Simulation summary

r²SCAN+rVV10 predicts that the (001) surface of BiScSe3 (Pnma) has a surface energy of 0.2 J/m².
r²SCAN gives a (101)-oriented Ca2IrIn8 surface (P4/mmm) a surface energy of 0.8 J/m².
r²SCAN+rVV10 predicts that a (111)-oriented Bi3Se2S2 surface (C2/m) (remark: perhaps lowered by a distortion) has a surface energy of 0.2 J/m².
r²SCAN gives a (40-1)-oriented HfVO4 surface (C2/m) a surface energy of 1.0 J/m².
r²SCAN predicts that a (20-21)-oriented CrN2 surface (P6_3/mmc) (nonmagnetic calculation) has a surface energy of 2.9 J/m².
r²SCAN+rVV10 gives a (110)-oriented HfZrO4 surface (P-1) a surface energy of 1.8 J/m².
r²SCAN+rVV10 gives a (100)-oriented CaPbSe2 surface (P4/mmm) a surface energy of 0.6 J/m².
r²SCAN predicts that a (40-1)-oriented CsLiZn3O4 surface (Cm) (remark: may be polar) has a surface energy of 0.5 J/m².
r²SCAN+rVV10 predicts that a (10-10)-oriented Föppl-structure Li2O2 surface has a surface energy of 0.8 J/m².
r²SCAN predicts that a (110)-oriented Cu4ZrSe4 surface (I-42m) has a surface energy of 0.5 J/m².
r²SCAN predicts that the (100) surface of Co3Al2Ge2 (Immm) has a surface energy of 1.6 J/m².
r²SCAN gives the (010) surface of Na2NiSe2 (Cmc21) (no spin) a surface energy of 0.5 J/m².
r²SCAN+rVV10 gives a (11-1)-oriented C6O2F4 surface (P2_1/c) a surface energy of 0.2 J/m².
r²SCAN predicts that the (213) surface of Ta5Ga3 (I4/mcm) has a surface energy of 2.4 J/m².
r²SCAN gives a (010)-oriented Hf2ZrO surface (Cc) a surface energy of 2.0 J/m².
r²SCAN+rVV10 predicts that a (201)-oriented GeI2Br2 surface (C2/c) has a surface energy of 0.1 J/m².